1. a-HfO₂ with each replaced O exchanged for 2 F, 0.8 per nm², starting from the bare surface, recoil ejection of F from the surface, F atom 0.57 Å below the topmost atom, with 2 F-Hf bonds to the surface, 9.467 eV recoil along the outward surface normal, 1.19 nm² cell, 0 K, single trajectory: r2SCAN molecular dynamics (remark: the fragment may still share charge with the slab where its flight was stopped; a learned potential made the glass) backward pull on the F atom 50.77 fs into the trajectory 0.73 eV/Å, backward pull on the F atom 60.87 fs into the trajectory 0.52 eV/Å